We ran r²SCAN on NpLuN2 (space group P4/nmm, No. 129) and found that its calculated density is 12.81 g/cm^3, its decomposition energy ΔEd (compound minus competing phases) is 24 meV per atom, its energy of cohesion is 6.35 eV atom⁻¹ and its total DOS at the Fermi energy is 0.44 per eV per atom.
We ran r²SCAN on ZnTl2Se4 (space group I-4, No. 82) and found that its calculated density is 6.60 g/cm^3, its decomposition energy ΔEd (compound minus competing phases) is 37 meV per atom and its energy of cohesion is 2.67 eV atom⁻¹.
We ran r²SCAN on Ag2CsF7 (space group C2/c, No. 15) and found that its calculated density is 4.51 g/cm^3, its decomposition energy ΔEd (compound minus competing phases) is -5 meV per atom and its energy of cohesion is 2.89 eV atom⁻¹.
When InRbSiSe4 (space group I-4, No. 82) is calculated with r²SCAN, the calculated density is 4.09 g/cm^3, the decomposition energy ΔEd (compound minus competing phases) is 24 meV per atom and the energy of cohesion is 3.42 eV atom⁻¹.
When RuNiLiF6 (space group R3, No. 146) is calculated with r²SCAN+rVV10, the calculated density is 4.65 g/cm^3, the decomposition energy ΔEd (compound minus competing phases) is 68 meV per atom and the energy of cohesion is 4.33 eV atom⁻¹.
When CrSeBr (space group I41md) is calculated with r²SCAN, the calculated density is 4.95 g/cm^3 and the energy of cohesion is 3.40 eV atom⁻¹.
We ran r²SCAN on Co2Pa3 (space group R-3, No. 148) and found that its calculated density is 14.06 g/cm^3, its decomposition energy ΔEd (compound minus competing phases) is 16 meV per atom, its energy of cohesion is 5.88 eV atom⁻¹ and its total DOS at the Fermi energy is 1.15 per eV per atom.
When MnBi2 (space group I4/mcm) is calculated with r²SCAN, the calculated density is 10.37 g/cm^3, the decomposition energy ΔEd (compound minus competing phases) is 123 meV per atom, the energy of cohesion is 2.50 eV atom⁻¹ and the total DOS at the Fermi energy is 0.46 per eV per atom.
When rubidium tin triiodide (space group Cmcm, No. 63) is calculated with r²SCAN, the calculated density is 4.48 g/cm^3, the decomposition energy ΔEd (compound minus competing phases) is 8 meV per atom and the energy of cohesion is 2.58 eV atom⁻¹.
When YCa3Sb3 (space group R3c, No. 161) is calculated with r²SCAN+rVV10, the calculated density is 4.63 g/cm^3 and the energy of cohesion is 4.07 eV atom⁻¹.
When Fe2NiF6 (space group C2/m, No. 12) is calculated with r²SCAN+U, the calculated density is 4.70 g/cm^3.
We ran r²SCAN+rVV10 on α-PbO2-type manganous fluoride and found that its calculated density is 4.09 g/cm^3, its decomposition energy ΔEd (compound minus competing phases) is -162 meV per atom and its energy of cohesion is 4.66 eV atom⁻¹. In experiments on MnF2 (Pbcn), the density is 3.99 g/cm³ (orthorhombic high-pressure phase (II), X-ray density, X-ray diffraction). In experiments on MnF2 (P42/mnm), the cohesive energy is 4.44 eV per atom (heats of formation).
When half-Heusler AlLiSi is calculated with GGA-PBE, the calculated density is 1.97 g/cm^3, the decomposition energy ΔEd (compound minus competing phases) is -86 meV per atom and the energy of cohesion is 3.42 eV atom⁻¹.
We ran r²SCAN on MnTl2Se4 (space group I-42d, No. 122) and found that its calculated density is 5.83 g/cm^3, its decomposition energy ΔEd (compound minus competing phases) is 85 meV per atom and its energy of cohesion is 2.92 eV atom⁻¹.
When PtPrSi (space group P63/mmc, No. 194) is calculated with GGA-PBE, the calculated density is 9.15 g/cm^3, the decomposition energy ΔEd (compound minus competing phases) is 29 meV per atom and the total DOS at the Fermi energy is 0.79 per eV per atom.
We ran r²SCAN on RuK2SbO6 (space group P4/mmm, No. 123) and found that its calculated density is 5.45 g/cm^3, its energy of cohesion is 4.27 eV atom⁻¹ and its total DOS at the Fermi energy is 0.034 per eV per atom.
We ran r²SCAN+U on A-site-ordered perovskite Mn4Cu3CaO12 and found that its calculated density is 5.72 g/cm^3 and its decomposition energy ΔEd (compound minus competing phases) is -3 meV per atom.
We ran HSE on La2Ca3N3 (space group I4/mmm, No. 139) and found that its calculated density is 4.07 g/cm^3.
When Sr2SiP4 (space group I-42d, No. 122) is calculated with r²SCAN, the calculated density is 3.24 g/cm^3, the decomposition energy ΔEd (compound minus competing phases) is -1 meV per atom and the energy of cohesion is 4.02 eV atom⁻¹.
We ran optB86b-vdW on TeOBrCl3 (space group P1, No. 1) and found that its calculated density is 3.38 g/cm^3 and its decomposition energy ΔEd (compound minus competing phases) is 98 meV per atom.
When In8Ir3 (space group Pm-3m, No. 221) is calculated with GGA-PBE, the calculated density is 9.61 g/cm^3, the decomposition energy ΔEd (compound minus competing phases) is 47 meV per atom, the energy of cohesion is 3.79 eV atom⁻¹ and the total DOS at the Fermi energy is 0.48 per eV per atom.
When VCs2F6 (space group P63mc, No. 186) is calculated with r²SCAN+rVV10, the calculated density is 4.33 g/cm^3, the decomposition energy ΔEd (compound minus competing phases) is 5 meV per atom and the energy of cohesion is 4.60 eV atom⁻¹.
When K5As2 (space group R-3m, No. 166) is calculated with r²SCAN+rVV10, the calculated density is 2.35 g/cm^3, the decomposition energy ΔEd (compound minus competing phases) is 10 meV per atom and the energy of cohesion is 2.01 eV atom⁻¹.
When La2ZrAl3 (space group P63/mmc) is calculated with r²SCAN, the calculated density is 5.10 g/cm^3, the decomposition energy ΔEd (compound minus competing phases) is 71 meV per atom, the energy of cohesion is 4.48 eV atom⁻¹ and the total DOS at the Fermi energy is 0.73 per eV per atom.
When MnRhPtZn (space group P4mm) is calculated with r²SCAN, the calculated density is 12.38 g/cm^3, the decomposition energy ΔEd (compound minus competing phases) is 35 meV per atom, the energy of cohesion is 4.52 eV atom⁻¹ and the total DOS at the Fermi energy is 0.34 per eV per atom.
We ran GGA-PBE on Pb3WO6 (space group P21/m) and found that its calculated density is 7.25 g/cm^3 and its energy of cohesion is 5.19 eV atom⁻¹.
When Hf2MgSrO6 (space group Cmcm, No. 63) is calculated with r²SCAN+U, the calculated density is 7.48 g/cm^3.
We ran r²SCAN on AlAuTa (space group P4122, No. 91) and found that its calculated density is 13.79 g/cm^3, its energy of cohesion is 5.28 eV atom⁻¹ and its total DOS at the Fermi energy is 0.45 per eV per atom.
We ran GGA-PBE on CrLaAs2 (space group P4/nmm, No. 129) and found that its calculated density is 6.56 g/cm^3, its decomposition energy ΔEd (compound minus competing phases) is 86 meV per atom, its energy of cohesion is 4.37 eV atom⁻¹ and its total DOS at the Fermi energy is 0.47 per eV per atom.
When Sr2SbBr (space group R-3m, No. 166) is calculated with r²SCAN+rVV10, the calculated density is 4.33 g/cm^3 and the energy of cohesion is 3.74 eV atom⁻¹.
When Os2YO6 (space group P21/m, No. 11) is calculated with r²SCAN, the calculated density is 9.00 g/cm^3, the decomposition energy ΔEd (compound minus competing phases) is 24 meV per atom, the energy of cohesion is 6.04 eV atom⁻¹ and the total DOS at the Fermi energy is 0.34 per eV per atom.
We ran GGA-PBE on BiDyBa2O6 (space group Fm-3m, No. 225) and found that its calculated density is 7.53 g/cm^3 and its decomposition energy ΔEd (compound minus competing phases) is 12 meV per atom.